DFT results

Calculations on rocksalt magnesium selenide (space group Fm-3m) (+3.6% uniaxial strain along [001]) with DFT-r2SCAN yield a mean atomic volume of 20.9 A^3/atom.